{"formula": "MgScGaS4", "sg": "Imma, No. 74", "xc": "LDA", "remark": "doubtful: it includes the strain energy of another functional's geometry", "ΔHf [eV per atom]": -1.4}
{"formula": "GaRhF6", "sg": "R-3, No. 148", "xc": "r2SCAN", "ΔHf [eV per atom]": -2.3}
{"formula": "Zr6InGa2N3", "sg": "C2/m, No. 12", "xc": "r2SCAN", "ΔHf [eV per atom]": -1.2}
{"formula": "TiZnSb", "sg": "P4/nmm, No. 129", "xc": "PBEsol", "ΔHf [eV per atom]": -0.2}
{"formula": "Ag2SnSb", "sg": "Fm-3m, No. 225", "xc": "MS-PBEl", "ΔHf [eV per atom]": 0.1}
{"formula": "SnPbGe3Si3", "sg": "Pm", "xc": "LDA", "ΔHf [eV per atom]": 0.1}
{"formula": "Na2AgRhCl6", "sg": "R3, No. 146", "xc": "mBEEF", "remark": "doubtful: it includes the strain energy of another functional's geometry", "ΔHf [eV per atom]": -1.3}
{"formula": "Cs2LiIrCl6", "sg": "Fm-3m, No. 225", "xc": "SG4", "ΔHf [eV per atom]": -1.3}
{"formula": "BaCa2LaAu", "sg": "P4/mmm, No. 123", "xc": "PBEsol", "ΔHf [eV per atom]": -0.3}
{"formula": "Pb2AlNbO6", "sg": "Fm-3m, No. 225", "xc": "r²SCAN+rVV10", "ΔHf [eV per atom]": -2.4}
{"formula": "NiAu3", "sg": "P4/mmm, No. 123", "xc": "WC", "ΔHf [eV per atom]": 0.0}
{"formula": "Ti3Mo3PtAl", "sg": "R3, No. 146", "xc": "r2SCAN", "ΔHf [eV per atom]": -0.4}
{"formula": "Ag2GaBTe4", "sg": "I-4, No. 82", "xc": "PBEsol+D3", "ΔHf [eV per atom]": 0.0}
{"formula": "ZnV2O6", "sg": "C2", "xc": "HSE06", "ΔHf [eV per atom]": -2.2}
{"formula": "MgTaN2", "sg": "R-3m, No. 166", "xc": "r²SCAN+D3(BJ)", "ΔHf [eV per atom]": -1.3}
{"formula": "LiYAuGa", "sg": "F-43m", "xc": "MACE-MPA-0 (machine-learned potential)", "ΔHf [eV per atom]": -0.6}
{"formula": "BaCaZnSb2", "sg": "Cmc21", "xc": "r2SCAN", "ΔHf [eV per atom]": -1.0}
{"formula": "SrCuGaN", "sg": "P4/nmm, No. 129", "xc": "HSE06", "remark": "doubtful: it includes the strain energy of another functional's geometry", "ΔHf [eV per atom]": -0.4}
{"formula": "HfCuRhIn", "sg": "F-43m, No. 216", "xc": "PBEsol", "ΔHf [eV per atom]": -0.5}
{"formula": "Hg3Sb2Br2", "sg": "P-1, No. 2", "xc": "MS0", "remark": "doubtful: it includes the strain energy of another functional's geometry", "ΔHf [eV per atom]": -0.3}
{"formula": "KLi2As", "sg": "Pmmn, No. 59", "xc": "PBEsol+D3", "ΔHf [eV per atom]": -0.6}
{"formula": "AgIn4AlSe8", "sg": "P-42m, No. 111", "xc": "PBEsol", "ΔHf [eV per atom]": -0.5}
{"formula": "ordered Ga0.75Al0.25P0.5Sb0.5", "sg": "Cmm2, No. 35", "xc": "LDA", "ΔHf [eV per atom]": -0.2}
{"formula": "In2Y6Ga3Si", "sg": "I4mm, No. 107", "xc": "r2SCAN", "ΔHf [eV per atom]": -0.6}